Calculated properties

Compound  Case  Theory  Remark  Initial-state ΔBE(O 1s) vs. the O mean in the defect-free film [eV]  O 1s binding energy shift in the initial-state approximation, relative to the same atom without the defect [eV]
InGaZnO4 (amorphous, low density, 5.24 g/cm³)  O atom (bonded to 3 In and 2 Zn; to 3 In and 1 Zn without the defect; 3.98 Å from the defect) at an O vacancy (charge +2; the missing O was bonded to 2 In and 1 Zn; nearest metals In at 2.0 Å, In at 2.1 Å, Zn at 2.3 Å, Ga at 3.1 Å and Zn at 3.2 Å)  r²SCAN  not checked against measurements; a learned potential made the glass; includes a lasting rearrangement of the glass; without the cell's charged background, about 0.2 eV higher per unit of positive charge; with the core hole its sign may differ  0.37  0.65